Computed values

Q: What does GGA-PBE give for tetragonal NdIrCuGe2 in P4/nmm, no. 129?
A: The shear modulus is 40.3 GPa and the modulus of elasticity is 108 GPa.

Task: estimate the r2SCAN+rVV10 result for cubic RbCrCl3 in Pm-3m, no. 221.
Answer: enthalpy of formation -1.85 eV per atom

Task: estimate the r²SCAN result for orthorhombic ZrPdSi in Pnma, no. 62.
Answer: reaction exothermicity with solid sulfur 1.81 eV per atom

Q: What does r2SCAN, calibrated give for Cu2SnS4 in R-3m (element: Sn)?
A: The tin-119 chemical isomer shift is 2.09 mm/s.

Task: estimate the GGA-PBE result for tetragonal Ba3As2 in P4/mbm, no. 127.
Answer: enthalpy of formation -1.00 eV per atom

Task: estimate the HSE06+D3 result for trigonal Pb2ZrO6 in P-31m, no. 162.
Answer: enthalpy of formation -1.45 eV per atom

Task: estimate the r2SCAN+rVV10 result for HTT La2CuO4.
Answer: net magnetization 0.00 μ_B/atom

Task: estimate the G0W0@r2SCAN (with r2SCAN's spin-orbit coupling added) result for tetragonal La2AlO3N in I4mm, no. 107.
Answer: calculated E_g,dir − E_g (G0W0+SOC) 0.00 eV

Q: What does r²SCAN give for rhombohedral ScNbN2 in R3m, no. 160?
A: The net magnetization is 0.00 μ_B/atom.

Task: estimate the r²SCAN result for tetragonal BaPbMgF6 in I4mm, no. 107.
Answer: enthalpy of formation -3.54 eV per atom

Q: What does r2SCAN+U give for orthorhombic MnBrCl in Pna2_1, no. 33?
A: The enthalpy of formation is -1.41 eV per atom.

Q: What does r2SCAN+U give for monoclinic K2CoCl2F4 in C2/m, no. 12 (remark: the magnetic order is undecided)?
A: The net magnetization is 0.00 μ_B/atom.

Task: estimate the r²SCAN result for rhombohedral MgInGaO4 in R3m, no. 160.
Answer: net magnetization 0.00 μ_B/atom

Task: estimate the r2SCAN+rVV10 result for tetragonal BaNiS2 in P4/nmm, no. 129.
Answer: enthalpy of formation -1.46 eV per atom

Q: What does r²SCAN give for tetragonal BaAu7As in P4/nmm, no. 129?
A: The average volume per atom is 21.1 Å3/atom.

When Mg2GeO4 (Fd-3m) is measured, the density is 4.38 g/cm³ (spinel).
Task: estimate the r2SCAN+rVV10 result for cubic Mg2GeO4 in Fd-3m, no. 227.
Answer: ρ_calc 4.42 g/cm^3 and cohesive energy of the solid 5.35 eV per atom

Task: estimate the spin-polarised G0W0@HSE06 (with PBE+U's spin-orbit coupling added) result for tetragonal CrO in P4_2/mmc, no. 131 (start: HSE06).
Answer: fundamental gap from one-shot GW on top of HSE06 including spin–orbit effects 2.94 eV, conduction band edge spin splitting (HSE06+G0W0 with SOC) 0.00 eV and separation between the CBM and the lowest empty d state in spin-orbit-corrected one-shot GW starting from HSE06 0.23 eV

Task: estimate the GGA-PBE result for tetragonal Er2Yb3Mg4 in I4mm, no. 107.
Answer: ρ_calc 6.09 g/cm^3, decomposition energy ΔE_d (compound minus competing phases) 16 meV per atom and total density of states (TDOS) at E_F 1.24 per eV per atom

Task: estimate the r²SCAN result for orthorhombic Na2ZnF4 in Pbam, no. 55.
Answer: average volume per atom 11.9 Å3/atom

Q: What does r2SCAN+rVV10 give for Na2CuAuBr6 in P1?
A: The enthalpy of formation is -0.86 eV per atom.

Q: What does r2SCAN+U give for rhombohedral BiFeF6 in R-3, no. 148?
A: The highest magnetic moment on any atom is 4.10 μB, the magnetization is 0.00 T and the min(E_non-FM) − E_FM is -5.8 meV per magnetic atom.

Task: estimate the r2SCAN+U result for trigonal Li2MnO3 in P31m, no. 157 (remark: the magnetic order is undecided).
Answer: net magnetization 0.50 μ_B/atom

Task: estimate the r2SCAN+U result for rhombohedral Ac2NiMnO6 in R-3, no. 148.
Answer: ρ_calc 9.07 g/cm^3 and decomposition energy ΔE_d (compound minus competing phases) -48 meV per atom

Task: estimate the r²SCAN result for orthorhombic Ca2NiSn2 in Pmmn, no. 59.
Answer: net magnetization 0.00 μ_B/atom

Task: estimate the r2SCAN+U result for spiroffite (Mn2Te3O8).
Answer: net magnetization 0.00 μ_B/atom

Task: estimate the r²SCAN result for rhombohedral Ti2B5 in R-3m, no. 166.
Answer: net magnetization 0.00 μ_B/atom

Q: What does r2SCAN+D4 give for triclinic (C3NSCl3)2(Cl2) in P-1, no. 2?
A: The enthalpy of formation is -0.01 eV per atom.

Q: What does r2SCAN+rVV10 give for orthorhombic Cs2PdI3Cl in Amm2, no. 38?
A: The calculated minimum vertical gap between the valence and conduction bands is 1.31 eV.

Task: estimate the r²SCAN result for orthorhombic La2Ni2Sn in Immm, no. 71.
Answer: net magnetization 0.00 μ_B/atom

Task: estimate the r²SCAN result for Zn2Sn2AsP3 in P3m1.
Answer: average volume per atom 23.3 Å3/atom

Q: What does r²SCAN give for tetragonal Na3Bi2O2F5 in I4/mmm, no. 139?
A: The electronic dielectric permittivity ε_el (r2SCAN meta-GGA) is 2.99.

Q: What does r2SCAN+D4 give for monoclinic P2S8 in C2/c, no. 15?
A: The calculated E_g is 1.83 eV.